Simulation summary

| Formula | Symmetry | Theory | Theoretical density [g cm⁻³] | Decomposition energy ΔE_d (compound minus competing phases) [meV atom⁻¹] | Electronic density of states at the Fermi level N(E_F) [per eV per atom] |
|---|---|---|---|---|---|
| L12 Pt3Ga | Pm-3m | r²SCAN | 18.12 | 21 | 0.71 |